First-principles data

Crystal  Space group  Case  Theory  Remark  Result
ordered PtAl₀.₇₅Ga₀.₂₅  Im3̄m  -  PET-OMat-S (machine-learned potential)  -  Hill shear modulus 22.97 GPa; Young's modulus (Voigt–Reuss–Hill average) 66.06 GPa; frequency of the highest optical mode at Γ in the computed cell 262.8 cm^-1; Poisson's ratio from the Hill-averaged bulk and shear moduli 0.438
Cd1 Pb2 Se2 Te1  P3̄m1  -  DFT (LDA)  -  volume 27 Å3/atom
CdZn6S7  R3m  +5.4% shear strain between [11-20] and [0001]  DFT-r2SCAN  -  softest optical mode frequency at q = 0 (negative if unstable) 29.68 cm^-1
Ir2 Ni1 Sc3  Cmmm  -  vdW-DF-cx  doubtful: it includes the strain energy of another functional's geometry  formation enthalpy -0.9 eV atom⁻¹
In1 N3 Sc2  Immm  at 5 GPa  DFT-HSE06  -  theoretical min. direct gap 2.908 eV
zincblende Sn₀.₅Ge₀.₅  -  at 1.5 GPa  DFT-r2SCAN  -  volume 28 Å3/atom
As2 La1 Ru2  I4/mmm  -  WC  -  density of states N(E) averaged over approximately EF ± 0.2 eV 0.534 states/eV per atom
La2 P1  Pnnm  -  WC  -  volume 32 Å3/atom
SrHOI  P63mc  -  B3LYP+SOC  -  theoretical band gap Eg 4.6 eV
In1 Mg2 Rh4 Ti1  P4/mmm  -  SCAN+rVV10  doubtful: the average over energy may be far from the value at the Fermi level itself, and can even change the other way  density of states N(E) averaged over approximately EF ± 0.2 eV 0.215 states/eV per atom
Cu1 Pt1  R3̄m  -  SevenNet-l3i5 (machine-learned potential)  -  volume 14 Å3/atom
La2 N1 Ni1 Pt1  P4/mmm  -  PET-OMat-S (machine-learned potential)  -  softest optical mode frequency at q = 0 (negative if unstable) 35.58 cm^-1